Crystal	Symmetry	Case	Theory	Remark	Result
delafossite PdCoO2	-	substitutional ruthenium impurity at the palladium site (Ru_Pd), substitution level 1/7	TM	-	density of electronic states g(E) within roughly 0.4 eV on either side of the Fermi level 0.305 states/eV per atom; spin polarization near E_F -27.37 %; total spin moment m_s of the cell 1.351 μB
ScFe5Ga7	Cm	neutral iron vacancy defect (Vac_Fe) (next to 4 Fe and 6 Ga), supercell of 26 atoms	HISS	-	density of electronic states g(E) within roughly 0.4 eV on either side of the Fermi level 0.252 states/eV per atom; spin polarization near E_F -17.18 %; total spin moment m_s of the cell 23.67 μB; largest atomic spin magnetic moment 3.053 μB
Pt3In2	P6_3/mmc	substitutional rhenium impurity at the platinum site (Re_Pt), substitution level 1/24	r2SCAN+rVV10	-	density of electronic states g(E) within roughly 0.4 eV on either side of the Fermi level 0.291 states/eV per atom
Sc4ZrCu	P4/mmm	substitutional nickel impurity at the copper site (Ni_Cu), substitution level 1/4	LDA	-	density of electronic states g(E) within roughly 0.4 eV on either side of the Fermi level 1.381 states/eV per atom
ScCu2Zn10	P-1	neutral zinc vacancy defect (Vac_Zn) (14-fold site), supercell of 26 atoms	r²SCAN	-	density of electronic states g(E) within roughly 0.4 eV on either side of the Fermi level 0.349 states/eV per atom
La6Ru2Zn	C2/m	substitutional aluminum impurity at the zinc site (Al_Zn), substitution level 1/4	r²SCAN	-	density of electronic states g(E) within roughly 0.4 eV on either side of the Fermi level 0.949 states/eV per atom
Sc4MoAl3	I4/mmm	substitutional titanium impurity at the scandium site (Ti_Sc), 5% Ti doping	HSE03	doubtful: the average over energy may be far from the value at the Fermi level itself, and can even change the other way	density of electronic states g(E) within roughly 0.4 eV on either side of the Fermi level 0.395 states/eV per atom
Ta2NbWS8	P-6m2	neutral sulfur vacancy defect (Vac_S) (site 3 of 4), supercell of 36 atoms	r²SCAN	-	density of electronic states g(E) within roughly 0.4 eV on either side of the Fermi level 0.436 states/eV per atom